Calculated properties

compound  symmetry  system  functional  result
EuV(PO4)2  C2/m  151Eu Mössbauer resonance  r2SCAN  isomer shift against EuF3 (Eu) -6.7 mm/s
K2Mo(BO3)2  P-1  -  HSE06  calculated band gap 1.73 eV
AgPuTiS4  Imma  -  HSE06  calculated least direct gap 0.14 eV
CsBa2LaBr8  Pmmm  -  r2SCAN+rVV10  calculated least direct gap 3.11 eV
Ga7Se10  R32  -  r2SCAN+rVV10 shifted to the HSE06 gap  calculated onset above band gap 0.11 eV; onset of direct absorption at 10 per μm 3.46 eV; direct absorption at 589 nm 0.00 per μm; efficiency of an ideal solar cell 0.5 μm thick by direct absorption 9.0 %
Pd2RhSb  P4/mmm  -  r2SCAN  electrons per atom (filled shells, Sb 5p) 3.0; band centre from the Fermi level (filled shells, Sb 5p) -5.16 eV
CaAcCr2O8  I-4m2  -  r2SCAN+U  electron density of states mass 16 m_e; effective density of conduction states at 300 K 1.7e+21 per cm³; distance to the next conduction band of its spin 0.00 eV; hole mass 6.6 m_e; hole density of states mass 5.9 m_e; effective density of valence states at 300 K 3.6e+20 per cm³
TaV2Sn  P4/mmm  -  r2SCAN  mean Bader charge (Ta) -0.01 e; mean Bader charge (V) 0.46 e; mean Bader charge (Sn) -0.91 e
Ti2CSe  R3m  -  r2SCAN  unscreened plasma energy of free electrons 2.03 eV; least unscreened plasma energy over polarisations 1.69 eV; lowest plasmon 21.86 eV; sunlight absorbed by an opaque piece 51 %; daylight through a 10 nm film 35 %; width of hyperbolic range 0.00 eV
Ba2Pt4Sb3As  P-4m2  -  r2SCAN  interband ε2 (3 eV) 8.3; interband ε2 (5 eV) 7.9
GaGeBr  Cmcm  -  r2SCAN+rVV10 shifted to the HSE06 gap  refractive index at long wavelengths 2.91; electronic permittivity 8.47; refractive index at 589 nm 3.23; birefringence at long wavelengths 0.786; birefringence at 589 nm 1.083; onset of direct absorption at 1 per μm 0.96 eV
Cs2PbMgBr6  Fm-3m  -  r2SCAN shifted to the HSE06 gap with spin–orbit coupling  onset of direct absorption at 10 per μm 3.83 eV; direct absorption at 589 nm 0.00 per μm; efficiency of an ideal solar cell 0.5 μm thick by direct absorption 0.4 %
NaBrO4·H2O  C2/c  -  r2SCAN  gap slope with pressure 4.5 meV/GPa; calculated gap slope with log volume -0.08 eV; calculated least direct gap slope with log volume 0.12 eV; hydrostatic bulk modulus 16.7 GPa
Rb2TlGaBr4  P2/m  -  r2SCAN+rVV10  electron mass (along b) 0.40 m_e; electron mass (along c) 0.41 m_e; electron mass (normal to the bc plane) 0.84 m_e
CaLaRh2Ga4  Amm2  -  r2SCAN  formation energy -0.76 eV per atom
Cs3TmAc2Se6  C2/m  -  r2SCAN+rVV10  formation energy -2.06 eV per atom
ScCu2Al3  P6/mmm  -  r2SCAN  volume 15.6 Å³ per atom
Li2ZnCoF6  R3  -  r2SCAN+U shifted to the HSE06 gap  onset of direct absorption at 1 per μm 6.31 eV; calculated onset above band gap 1.08 eV; onset of direct absorption at 10 per μm 7.99 eV; direct absorption at 589 nm 0.00 per μm; efficiency of an ideal solar cell 0.5 μm thick by direct absorption 0.0 %
Ca2Pt3Ga4Ge  P-4m2  -  r2SCAN  states at Fermi level with spin-orbit coupling 0.43 per eV per atom
Hg2As3Cl  C2/c  -  r2SCAN+rVV10 shifted to the HSE06 gap  refractive index at long wavelengths 3.26; electronic permittivity 10.7; refractive index at 589 nm 4.31; birefringence at long wavelengths 0.260; birefringence at 589 nm 0.840; onset of direct absorption at 1 per μm 1.95 eV
RhCuAl2  P4/mmm  -  r2SCAN  interband ε2 (3 eV) 11; interband ε2 (5 eV) 7.7
Rb2WF7  C2/c  -  r2SCAN+U  formation energy -2.99 eV per atom
La3CuGa2  Pnma  -  r2SCAN  electrons per atom (filled shells, Ga 4s) 1.2; band centre from the Fermi level (filled shells, Ga 4s) -5.87 eV; electrons per atom (filled shells, Ga 4p) 2.3; band centre from the Fermi level (filled shells, Ga 4p) -1.22 eV
Sc4AuSiN  Cmcm  -  r2SCAN  permittivity at 633 nm (ε1) 7.4; permittivity at 633 nm (ε2) 18